Formula  Symmetry  Case  Functional  Result
Sn₂VSc  Pmn2₁  (1 0 0) slab, 4.2 Å thick  GGA-PBEsol  average nearest-neighbor distance 2.838 angstrom; geometric slab thickness excluding atomic radii 2.693 angstrom; min. internuclear distance 2.804 angstrom
Hf₃CN₂  P3̄m1  substitutional phosphorus impurity at the carbon site, site fraction 1/4  vdW-DF-C09  DOS near EF (about ±0.4 eV) 0.291 states/eV per atom